First-principles data

CuBi₂S₃F (space group P2₁/m) was studied in PBEsol, where its formation enthalpy equals -0.67 eV atom⁻¹.